DFT results

(10-10) Sc2Zn2O5 surface (P-3m1), 5.5 Å film by PBEsol → valence band maximum below the vacuum level 6.31 eV